compound & case & method & remark & result \\
\hline
amorphous mixed oxide of indium, gallium and zinc in the atomic proportions 3:1:2 & O atom (bonded to 2 In and 1 Ga; 3.38 Å from the defect) at interstitial H (charge +1; as a hydroxyl; nearest metals In at 2.6 Å, In at 2.6 Å, In at 2.7 Å, In at 3.1 Å and In at 3.3 Å) & LAK on r2SCAN geometries & such values missed their lab check; a learned potential made the glass & electric quadrupole coupling constant C_Q of the O-17 nucleus 4.93 MHz \\
a-SiO$_2$ (4.1 F/nm²) & etch step (*O)2SiF2 + FNO(g) → (*O)SiF3 + *ONO (FNO breaking the Si-O back bond), Si site, starting coordination 2 F (1.56, 1.58 Å) + 2 O (1.60, 1.61 Å), rupture of the 1.61 Å bond, lateral cell area 1.45 nm² & transition-state theory on RPBE//r2SCAN+rVV10 & r2SCAN+rVV10 missed its lab check on barriers; a lower path may exist; one patch of a glass that a learned potential made; one site of one small amorphous model; the surface is metastable, as it has a lower form & log₁₀[r(1 Torr, 25 °C)/s⁻¹] for reaction from the gas phase (r per free site) -12.8; log₁₀[r(1 Torr, 250 °C)/s⁻¹] for reaction from the gas phase (r per free site) -6.8; log₁₀[r(1 Torr, 600 °C)/s⁻¹] for reaction from the gas phase (r per free site) -3.5 \\
the superlattice extrinsic stacking fault on (1 1 1) with displacement vector 1/3[-1 -1 2] on each of two planes in L12 Al3Lu & - & RPBE & not checked against measurements & stacking fault energy 0.045 J/m² \\
Hf(OEt)4 adsorbed on Si(100)-(2×1), with one H on each dimer atom & intact molecule, surface coverage 0.42 nm^-2 & ωB97M-V//r2SCAN+rVV10 & not checked against measurements; counts from the monomer, though the vapour can be largely dimers & adsorption energy (negative if bound) -0.77 eV \\
reaction Co(Me-amd)* + H* → Co* + HMe-amd* on Si-terminated CoSi2(111) & HMe-amd: N,N'-dimethylacetamidine, Me-amd: N,N'-dimethylacetamidinate & harmonic transition-state theory on r2SCAN+rVV10//rev-vdW-DF2 & the same calculation in rev-vdW-DF2 missed its lab check on barriers; only an estimate, as no saddle converged & log10 of the forward rate constant in s⁻¹ at 200 °C, per site at unit coverages 1.2; log10 of the forward rate constant in s⁻¹ at 300 °C, per site at unit coverages 3.2; log10 of the forward rate constant in s⁻¹ at 400 °C, per site at unit coverages 4.7; log10 of the backward rate constant in site⁻¹ s⁻¹ at 300 °C and unit coverages 8.2 \\
the gas-phase dissociation BF → B + F & - & PBE0-D3(BJ)//ωB97X-D3(BJ) & not checked against measurements & bond dissociation energy D_0 7.67 eV \\
amorphous InGaZnO$_4$ & Zn atom (neighbours O at 1.97, 1.97, 1.97 and 1.99 Å; nearest metal Ga at 2.95 Å; 2.4 Å from the defect) at interstitial H (charge +1; as a hydroxyl; nearest metals Ga at 2.3 Å, Zn at 2.4 Å, Zn at 2.6 Å, In at 2.8 Å and In at 2.8 Å) & LAK ΔSCF on r2SCAN geometries & not checked against measurements; a learned potential made the glass; includes a lasting rearrangement of the glass; without the cell's charged background, about 0.2 eV higher per unit of positive charge & Zn 2p binding energy relative to the average for zinc in the defect-free film -0.35 eV \\
zinc-blende-type GaN alloyed with Mg and Hf at cation fractions of 16.7% and 16.7%, respectively & 0 GPa, Ga$_{32}$Mg$_8$Hf$_8$N$_{48}$ quasirandom supercell, single configuration & r2SCAN+rVV10 & - & Ga effective coordination number 3.9; average bond distance of Ga to its bonded neighbors 1.957 Å; Hf effective coordination number 4.0; average bond distance of Hf to its bonded neighbors 2.040 Å; Mg effective coordination number 4.0; average bond distance of Mg to its bonded neighbors 2.063 Å \\
SiO$_2$/Si(001) & O atom (bonded to 2 Si at 1.61 to 1.64 Å with an angle of 152°; 2.1 Å from the defect's centre; 0.9 Å into the amorphous SiO2 from the interface) at an O vacancy (charge 0; 0.3 Å into the Si from the interface) in a stack & HSE06 & one small model of the interface & ground-state O partial charge from intrinsic atomic orbitals -0.91 e \\
aqueous cleavage of the Si-O bond of Si(CH3)2(CH2OC(O)(C(CH3)(=CH2)))-OCH3 by acid hydrolysis with H3O⁺ & extra explicit waters: 3, etchant: 1 M, mechanism: associative & ωB97M-V/SMD//B3LYP-D4 & this method missed its lab check & gas-phase electronic component of the free-energy barrier at 25 °C -67.8 kJ mol⁻¹; continuum solvation correction ΔΔG_solv to the free-energy barrier at 25 °C 49.8 kJ mol⁻¹; ΔZPVE term in ΔG‡ (25 °C) 11.0 kJ mol⁻¹; thermal enthalpy contribution to the Gibbs free energy of activation at 25 °C -5.3 kJ mol⁻¹; entropic contribution (−TΔS‡) to the Gibbs free energy of activation at 25 °C 67.9 kJ mol⁻¹ \\
bare NiAl(110) & surface Ni atom (bonded to 6 Al and 4 Ni, and to F of the adsorbate; 0.2 Å below the adsorbate-free surface's top heavy atom; one of 2 alike) beside reacted SF4 (split into S (on Al and Ni), 2 × F (on Al and Ni) and 2 × F (on Al)), coverage 1.08 per nm² & r2SCAN+rVV10 & other products may be lower & shortest Ni–Al bond length 2.31 Å; maximum Ni–Al bond length 2.74 Å; shortest Ni–Ni bond length 2.72 Å; largest bond length d(Ni–Ni) 2.99 Å; d(Ni–F_ads) 2.18 Å \\
layered hexagonal (held flat) Zn0.67Mg0.33O with uncompensated vacancies on 2.08% of the O sites & 0 GPa, Zn$_{32}$Mg$_{16}$O$_{47}$ quasirandom supercell, single configuration & r2SCAN & the same calculation in HSE06 missed its lab check & computed band gap (counting any defect levels) 1.6 eV \\